{"compound": "ordered Hf0.75Zr0.25S0.5Se1.5", "system": "2D form", "method": "DFT (r2SCAN)", "electron affinity [eV]": 5.04}
{"compound": "HfZrS4", "space_group": "C2/c", "system": "sheet, 2 layers", "method": "HSE06+D3", "electron affinity [eV]": 5.06}
{"compound": "CaBi2O4", "space_group": "C2/m", "system": "(001) facet, 18.3 Å thick layer", "method": "PBEsol+D3(BJ)", "electron affinity [eV]": 3.62}
{"compound": "K4CdBi2", "space_group": "R-3m", "system": "(11-20) facet, 9.1 Å thick layer", "method": "DFT (r2SCAN)", "electron affinity [eV]": 2.67}